{"compound": "HfNbMo14", "space_group": "Cmmm", "method": "r2SCAN meta-GGA", "resistivity times mean free path along worst axis [×10⁻¹⁶ Ω m²]": 9.62}
{"compound": "CuZn2IrO6", "space_group": "P2_1/c", "method": "r2SCAN meta-GGA", "bulk over shear modulus": 2.48, "longitudinal sound speed [km/s]": 5.53, "transverse sound speed [km/s]": 2.83, "mean sound speed [km/s]": 3.17, "Debye temperature [K]": 432, "minimum lattice thermal conductivity [W/(m K)]": 1.3}
{"compound": "K3RuCl6", "space_group": "P2_1/c", "method": "r2SCAN+rVV10", "field gradient Vzz (Ru) [×10²¹ V/m²]": 18.0, "field gradient's asymmetry (Ru)": 0.24, "quadrupole coupling size (Ru) [MHz]": 201, "highest NQR line (Ru) [MHz]": 59.5}
{"compound": "RbMnH4", "space_group": "C2/m", "method": "r2SCAN meta-GGA", "volume [Å³/atom]": 14.0}